First-principles data

[DFT (r2SCAN)] LiCoBe4 intermetallic [F-43m, No. 216]: calculated band gap Eg = 0.0 eV
[hybrid DFT (HSE06)] palladium gallium sulfide (PdGa2S4) [P21/c, No. 14]: calculated band gap Eg = 2.6 eV
[DFT (r2SCAN)] Ti6CdPb intermetallic [Amm2, No. 38]: calculated band gap Eg = 0.0 eV
[hybrid DFT (HSE06)] KBi(SO4)2 [R32, No. 155]: calculated band gap Eg = 5.9 eV
[hybrid DFT (HSE06)] rubidium gold sulfide (RbAu3S2) [P-3m1, No. 164]: calculated band gap Eg = 2.4 eV
[DD-r2SCANH with spin-orbit coupling] Sn2IF3 [Cmcm, No. 63]: calculated band gap Eg = 3.8 eV
[DFT (r2SCAN)] uranium silicide (USi) [Cmcm, No. 63], without spin polarization: calculated band gap Eg = 0.0 eV
[hybrid DFT (HSE06)] ruthenium titanium germanide (Ru2TiGe) [Fm-3m, No. 225]: calculated band gap Eg = 0.7 eV
[hybrid DFT (HSE06)] Na4Ge2Te5 [P-1]: calculated band gap Eg = 1.7 eV
[DFT (r2SCAN)] LuY3AgAu3 intermetallic [R-3m, No. 166], without spin polarization: calculated band gap Eg = 0.0 eV
[hybrid DFT (HSE06)] TaI2Cl2 [Immm, No. 71]: calculated band gap Eg = 2.0 eV
[DD-RSH-CAM with spin-orbit coupling] half-Heusler HfIrSb: calculated band gap Eg = 1.5 eV
[hybrid DFT (HSE06)] HoOCl [Pmmn, No. 59] (remark: 4f levels left out): calculated band gap Eg = 6.5 eV
[hybrid DFT (HSE06)] Rb2O2 [Cmce]: calculated band gap Eg = 3.6 eV
[r2SCANh] thallium vanadium chloride (TlVCl3) [P63/mmc, No. 194]: calculated band gap Eg = 3.3 eV
[DD-RSH-CAM with spin-orbit coupling] Rb2InAlH4 [Pmma]: calculated band gap Eg = 1.8 eV